Calculations on NbWMo2Co12 in P-6m2 with r²SCAN yield a net magnetic moment μ of 0.32 μB/atom.
Calculations on cubic Ti3NbAl12 in Im-3m with GGA-PBEsol yield an E_f of -0.35 eV per atom.
Calculations on tetragonal RhNiCu3Al5 in P4mm with MACE-MPA-0 (machine-learned potential) yield a bulk modulus B of 145 GPa.
Calculations on tetragonal Pt2Li3 in I4/mmm with GGA-PBEsol yield an elastic modulus C33 of 29.77 GPa, an elastic modulus C44 of 24.40 GPa, a Poisson's ratio (Voigt–Reuss–Hill average) of 0.261, a longitudinal wave velocity of the polycrystalline aggregate of 2.889 km s⁻¹, a polycrystalline transverse sound velocity of 1.644 km s⁻¹ and a Debye temperature from elastic wave velocities of 224.5 K.
Calculations on Cs3RhF6 in C2/m (-2% uniaxial strain along [010]) with GGA-PBEsol (remark: doubtful) yield a hole effective mass mh* harmonically averaged over directions of 8.972 m_e.
Calculations on orthorhombic SrCaTiO4 in Cmcm with r²SCAN yield a Debye temperature from elastic wave velocities of 605.5 K.
With MACE-MPA-0 (machine-learned potential), we obtain for HfCo4Ge6 in I-42m (remark: without LO-TO splitting) an ω_max(Γ) of 294 1/cm.
With SCAN0, we obtain for orthorhombic B3P2As in Pmm2 a calculated direct gap Eg,dir of 2.817 eV.